HSE06 gives a (0001)-oriented CsNdO2 surface [P63/mmc, no. 194] (terminated by half a plane of Cs over O, from the bulk band edges) (remark: 4f levels left out) an E_vac − E_CBM of -1.5 eV.
r2SCAN with HSE06 band edges predicts that interstitial Cd in Cd3BeS4 [P-43m] (in the growth that favours it most) (remark: further charges may be stable) has a defect formation energy at the valence band maximum (q = +2) of -1.17 eV, a defect formation energy at the valence band maximum (q = 0) of 2.73 eV and a defect formation energy at the valence band maximum (q = -1) of 6.17 eV.
r2SCAN predicts that Mg on Cu's site next to N on O's site in Cu2O [Pn-3m] (remark: Mg_Cu–N_O(0) has rearranged away from the named sites) has an E_bind for Mg_Cu (q = +1) + N_O (q = -1) -> (Mg_Cu–N_O) (q = 0) (positive means attraction) of 1.02 eV.
r2SCAN predicts that a neutral O vacancy in LaInO3 [P63cm] (site 6c at 0.35 0 0.43, O-rich) has a formation energy before geometry optimization of 5.01 eV and a net moment change of 0.0 Bohr magnetons.